Simulation summary

When NbV<sub>6</sub>Mo<sub>2</sub> [C2/m] is calculated with GGA-PBEsol, the volume is 14.0 Å³/atom.
We ran r²SCAN on the (11-20) surface plane of Hf<sub>6</sub>AlN [R-3] (4.1 Å thick film) and found that its density of states within about 0.2 eV of the Fermi level is 0.917 states/eV per atom.
We ran vdW-DF-cx on the (100) surface of Ni3GeSe4 [I-42m] (13.4 Å film) and found that its work function is 4.81 eV.
We ran r2SCAN+SOC on the (100) surface of CaAu2Si2 [I4/mmm] (10.8 Å film) and found that its density of states within about 0.2 eV of the Fermi level is 0.373 states/eV per atom.